First-principles data

r2SCAN+rVV10 predicts that a Cl atom (bonded to 3 Ru of the surface) of reacted SiCl4 (split into Cl3Si (on Ru) and Cl (on Ru)) on pristine Ru(0001) (coverage = 0.99/nm2) (remark: other products may be lower) has a shortest Cl–Ru bond length to the surface of 2.45 Å, a d_max(Cl–Ru_surf) of 2.50 Å and a vertical offset Δz from the highest non-H atom of the pre-adsorption surface of 1.9 Å.